Computed values

## MgInAl2 (P4mm)
r2SCAN results
nearest-neighbour spacing d(Al–Al): 2.83 Å
Mg–Al nearest-neighbor distance: 2.98 Å
nearest-neighbour spacing d(In–In): 3.04 Å

## CuGa12Al6 (R-3)
r2SCAN results
CIELAB lightness L*: 92
CIE 1976 a* coordinate: 0.00
b* (CIELAB color): 0.00
C*: 0.00

## KZnBe3F9 (P-6c2)
r2SCAN results
electron DOS effective mass: 0.65 m_0
effective DOS Nc (T = 300 K): 1.3e+19 per cm³
spacing of the two lowest CBs: 1.25 eV
effective mass of holes: 17 m_0
hole DOS mass mdh: 26 m_0
Nv at room temperature: 3.3e+21 per cm³

## HoNi4Cd (F-43m)
r2SCAN results
B0: 149 GPa

## Ti12InSn3 (Pmmm)
r2SCAN results
density of electronic states at εF: 0.60 per eV per atom

## RuZn4 (I4/m)
r2SCAN results
bare conduction-electron plasma energy Ep: 3.49 eV
lowest unscreened intraband plasma energy over electric-field directions: 3.44 eV
lowest plasmon energy ħω_pl: 15.32 eV
absorptance averaged over the solar spectrum in the opaque limit: 45 %
visible light transmittance of a 10 nm film: 20 %
width of the hyperbolic frequency range: 0.00 eV

## Ba3SrYb2Re2O12 (Cm)
r2SCAN results
ρλ product along the least favorable axis: 61.3 ×10⁻¹⁶ Ω m²
spin polarization of the current: 100 %

## Bi2Cr3O8 (P63mc)
r2SCAN+U results
logarithmic volume derivative of the magnetic moment: 0.06

## RbNa2HgF8 (P-1)
r2SCAN shifted to the HSE06 gap results
RI at 589 nm (vibration direction 25° from b): 1.68
refractive index at 589 nm nearly normal to the ab plane: 1.74
589 nm refractive index along an indicatrix axis inclined at 26° to a: 1.91

## MoMn2P (Cmcm)
r2SCAN results
Mo-4d N(EF) per eV per Mo atom: 0.78
Mn-3d N(EF) per eV per Mn atom: 0.66
P-3p N(EF) per eV per P atom: 0.13

## PuCu2Si2 (I4/mmm)
r2SCAN results
magnetic moment: 0.0 μB/atom

## V4WRh (C2/m)
r2SCAN results
volume-normalised absorption cross-section of a small spherical particle in water over 400–700 nm: 9.6 μm²/μm³
volume-normalised absorption cross-section of a small spherical particle in water over 700–1350 nm: 3.1 μm²/μm³

## Sr3InGaSi2 (Imm2)
r2SCAN results
magnitude of the Ga quadrupole coupling constant: 5.94 MHz
highest nuclear quadrupole resonance frequency of gallium: 3.02 MHz

## FeW3(PO4)6 (P1)
r2SCAN+U results
slope of Eg versus pressure: 0.5 meV/GPa
calculated band gap volume deformation potential: -0.03 eV
calculated slope of the minimum direct gap vs. ln(V/V0): -0.06 eV
logarithmic volume derivative of the magnetic moment: 0.09
inverse volume compressibility: 59.1 GPa

## CuFeAsO6 (C2/c)
r2SCAN+U shifted to the HSE06 gap results
calculated E_onset − Eg: 0.01 eV
direct absorption onset at α = 10 μm⁻¹: 2.30 eV
589 nm absorption coefficient due to k-conserving transitions: 0.00 per μm
ideal PCE at 0.5 μm absorber thickness (direct transitions only): 18.9 %

## AgTeS2O8 (C2/m)
r2SCAN+rVV10 results
hull distance: 104 meV atom⁻¹
crystal binding energy relative to isolated atoms: 3.96 eV atom⁻¹
density: 4.29 g/cm^3
SOC-corrected formation energy: -1.072 eV atom⁻¹